First-principles data

formula; method; mean d-band energy of surface-layer Fe relative to the Fermi energy [eV]
Fe (110); RPBE; -0.70